Calculated properties

CoCp2 adsorbed on bare Ti(0001) (non-dissociative adsorption, θ = 0.84 nm⁻²) was studied in vdW-DF2 (remark: partly dissociated, with a bond stretched by over 18%), where its shortest Co(adsorbate)-Ti(surface) bond length equals 2.38 angstrom.